Calculated properties

Within r²SCAN, CrN (Immm) is found to have a mean Bader basin volume (Cr) of 7.6 Å³ and a mean Bader basin volume (N) of 10.2 Å³.